Computed values

ZnBe3Se4 (I-42m) (temperature: 300) was studied in r²SCAN, where its lattice thermal conductivity in its best direction at 300 K by the Boltzmann equation in r2SCAN equals 26.09 W/(m K), its mean lattice thermal conductivity with one isotope of each element at 300 K by the Boltzmann equation in r2SCAN equals 29.59 W/(m K), its share of the heat-carrying phonons' scattering that is by four-phonon collisions at 300 K by the Boltzmann equation in r2SCAN equals 6.0 %, its free path beyond which half of the heat is carried at 300 K by the Boltzmann equation in r2SCAN equals 188.1 nm, its lattice thermal conductivity along a at 300 K by the Boltzmann equation in r2SCAN equals 26.09 W/(m K) and its lattice thermal conductivity along b at 300 K by the Boltzmann equation in r2SCAN equals 26.09 W/(m K).
Within r²SCAN, LaGaOSe<sub>2</sub> (Pca2<sub>1</sub>) (temperature: 300, grain: 1) is found to have a lattice thermal conductivity in its best direction at 300 K by the Boltzmann equation in r2SCAN of 5.25 W/(m K), a mean lattice thermal conductivity with one isotope of each element at 300 K by the Boltzmann equation in r2SCAN of 4.00 W/(m K), a share of the heat-carrying phonons' scattering that is by four-phonon collisions at 300 K by the Boltzmann equation in r2SCAN of 6.2 %, a free path beyond which half of the heat is carried at 300 K by the Boltzmann equation in r2SCAN of 31.6 nm, a lattice thermal conductivity along a at 300 K by the Boltzmann equation in r2SCAN of 4.47 W/(m K) and a lattice thermal conductivity along b at 300 K by the Boltzmann equation in r2SCAN of 2.07 W/(m K).
Within r²SCAN, CuAlTe2 (I-42d) is found to have a lattice thermal conductivity in its best direction at 300 K by the Boltzmann equation in r2SCAN of 9.90 W/(m K).
Within r²SCAN, BaUO4 (Pbcm) is found to have a lattice thermal conductivity in its best direction at 300 K by the Boltzmann equation in r2SCAN of 3.17 W/(m K).
Tl<sub>2</sub>CdSnTe<sub>4</sub> (I-42m) was studied in r²SCAN+rVV10, where its lattice thermal conductivity in its best direction at 300 K by the Boltzmann equation in r2SCAN equals 0.59 W/(m K).
ordered Mg<sub>0.75</sub>Zn<sub>0.25</sub>S (P-43m) was studied in r²SCAN, where its lattice thermal conductivity in its best direction at 300 K by the Boltzmann equation in r2SCAN equals 17.73 W/(m K) and its rise in the lattice thermal conductivity in r2SCAN at 300 K with one isotope of each element equals 5.28 %.
cadmium silicon diphosphide (I-42d) was studied in r²SCAN+rVV10, where its lattice thermal conductivity in its best direction at 300 K by the Boltzmann equation in r2SCAN equals 13.15 W/(m K).
orthorhombic CaTiO3 (Pnma) (temperature: 300) was studied in r²SCAN, where its lattice thermal conductivity in its best direction at 300 K by the Boltzmann equation in r2SCAN equals 3.63 W/(m K), its mean lattice thermal conductivity with one isotope of each element at 300 K by the Boltzmann equation in r2SCAN equals 3.36 W/(m K), its share of the heat-carrying phonons' scattering that is by four-phonon collisions at 300 K by the Boltzmann equation in r2SCAN equals 19.8 %, its free path beyond which half of the heat is carried at 300 K by the Boltzmann equation in r2SCAN equals 1.7 nm, its lattice thermal conductivity along a at 300 K by the Boltzmann equation in r2SCAN equals 3.63 W/(m K) and its lattice thermal conductivity along b at 300 K by the Boltzmann equation in r2SCAN equals 3.19 W/(m K). In experiments on it, the thermal conductivity is 0.0439 W/(cm K) (335.2 K).